Calculated properties

| Formula | Space group | System | Method | Remark | Work function [eV] |
|---|---|---|---|---|---|
| intermetallic ScTaRuFe(1 1 0) surface | F-43m, No. 216 | t_film = 8.7 Å | r2SCAN-L | - | 4.24 |
| intermetallic Pt2CuGa(1 0 0) surface | I4/mmm, No. 139 | t_film = 9.9 Å | LDA | - | 5.15 |
| Ni2AuGa | - | (100) film, about 9 Å thick (on the ordered crystal's own axes) | optB88-vdW | - | 4.44 |
| intermetallic Nb3W4Mo(1 1 0) surface | P4mm, No. 99 | t_film = 11.2 Å | HSEsol | - | 4.78 |
| intermetallic ZrInSn(0 0 1) surface | Cmcm, No. 63 | t_film = 10.4 Å | PBEsol | - | 4.12 |
| YFePdSi2 (yttrium iron palladium silicide) | I-4m2, No. 119 | (1 0 0) face, t_film = 5.9 Å | HISS | doubtful | 4.09 |
| Zr3MoAl2N2 (zirconium molybdenum aluminum nitride) | P3m1, No. 156 | (11-20) face, t_film = 4.8 Å | PBEsol | - | 3.44 |
| Nb2Rh3Zn | P4/mmm | (110) surface, 6.1 Å film | PBEsol | - | 4.63 |
| ScCoFeGe2 (scandium cobalt iron germanide) | I-4m2, No. 119 | (1 0 0) face, t_film = 5.8 Å | r2SCAN | doubtful: the cell isn't fully relaxed | 4.18 |
| ZrNbTe4 (zirconium niobium telluride) | C2/m, No. 12 | two-dimensional (2D) nanosheet, 2-layer-thick film | r2SCAN | - | 4.77 |
| PdNb2S4Se2 | C2/m | sheet, 1 layer | r2SCAN+D3(BJ) | - | 5.44 |
| As1 La1 Ni1 Rh1 Sn1(1 0 0) surface | P4/nmm, No. 129 | t_film = 6.4 Å | LDA | doubtful: the cell's symmetry or starting geometry may have kept it from a lower structure | 4.13 |
| intermetallic Fe2CoPt3 | - | slab model of the (010) surface, ~11 Å thick ({110} of the parent tetragonal lattice), outermost Fe replaced by Mn | HSE06 | - | 4.56 |
| SrLaIr2Ga2 | P-3m1 | (11-20) surface, 8.6 Å film | PBEsol | - | 3.19 |
| intermetallic CoNiZn2(1 1 0) surface | Fm-3m, No. 225 | t_film = 6.0 Å | vdW-DF2 | - | 4.39 |
| intermetallic TiW2Mn | - | slab model of the (110) surface, roughly 9 Å in thickness, outermost Ti sites occupied by Hf | PBEsol | - | 4.60 |
| Hf4ZrCo5 | P4/mmm | (110) surface, 8.8 Å film | HISS | doubtful | 4.04 |
| VPtS4 (vanadium platinum sulfide) | C2/m, No. 12 | two-dimensional (2D) nanosheet, 2-layer-thick film | LDA | - | 6.01 |
| intermetallic Y2Rh2Zn(1 0 0) surface | C2/c, No. 15 | t_film = 19.1 Å | PBEsol | - | 3.39 |
| intermetallic Ti2NbIn(1 1 0) surface | Fm-3m, No. 225 | t_film = 11.6 Å | r2SCAN | - | 4.41 |
| intermetallic Ag2Cu3 | - | slab model of the (101) surface, film thickness ~8 Å | HSE06 | - | 4.17 |
| intermetallic TaW2Mo4(0 1 0) surface | Cm, No. 8 | t_film = 7.9 Å | HSE06 | - | 4.07 |
| intermetallic Ba3Sr3Ca(0001) surface | P63/m, No. 176 | t_film = 13.7 Å | r2SCAN+SOC | - | 2.56 |
| ZrIrPtZn | I-4m2 | (100) surface, 4.1 Å film | MGGAC | - | 4.15 |
| LaRuZn | P-62m | (10-10) surface, 12.0 Å film | r2SCAN | - | 2.80 |
| Ni2CuSn4 | R-3m | (10-11) surface, 3.6 Å film | HISS | doubtful | 4.40 |
| V2IrC (vanadium iridium carbide) | - | slab model of the (11-20) surface, slab thickness of about 7 Å, indexed in the ordered cell, Ir atoms nearest the surface replaced with Co | r2SCAN | doubtful: the cells may be in different spin or electronic states, so their differences needn't come from the stated change | 4.06 |
| intermetallic RuPt(1 1 0) surface | P4/mmm, No. 123 | t_film = 5.7 Å | r2SCAN+rVV10 | - | 5.24 |
| Heusler DyPd2In(1 1 0) surface | - | t_film = 4.7 Å | PBEsol+SOC | - | 3.27 |
| Sc3In2Se6 | - | (010) film, about 12 Å thick (on the ordered crystal's own axes) | HSE06 | - | 5.12 |
| intermetallic In3Sn(1 0 0) surface | I4/mmm, No. 139 | t_film = 7.0 Å | PBEsol | - | 4.20 |
| CaPtH4 | - | (001) film, about 10 Å thick (on the ordered crystal's own axes), with Br for the outermost H | PBEsol | - | 3.49 |